DFT results

wurtzite Al0.67Sc0.33N co-doped with Ca (8.33% of cation sites) and Hf (8.33% of cation sites) (fully relaxed, single Al24Sc16Hf4Ca4N48 SQS) was studied in PBEsol (remark: the same calculation in r2SCAN+rVV10 missed its lab check), where its optical permittivity perpendicular to c equals 5.81 and its optical permittivity along c equals 6.22.

wurtzite-structure GaN with 33.3% of its cation sites occupied by Gd ((0001) film, biaxial strain ε = -2%, one quasi-random cation arrangement in a Ga32Gd16N48 cell) was studied in LDA (remark: the same calculation in r2SCAN+rVV10 missed its lab check), where its optical permittivity perpendicular to c equals 6.73 and its optical permittivity along c equals 6.79.